Computed values

CaH2ZnSiO5 in Cc, N substituting for O (site 5 of 5), 1 in 20 / evGW@r2SCAN (remark: doubtful) / computed largest eigenvalue gap in the neighborhood of the Fermi level: 4.428 eV
stannite Cu2HgGeS4 in I-42m, Fe substituting for Ge, 1 in 4 / HSE / computed largest eigenvalue gap in the neighborhood of the Fermi level: 0.815 eV / computed HOMO-LUMO energy gap ΔE_HL: 0.000 eV / net spin magnetisation per cell: 4 μB / maximum local spin moment: 3.735 μB; vs measured: undoped Cu2HgGeS4 (high-temperature orthorhombic, Pmn21): band gap = 1.6 eV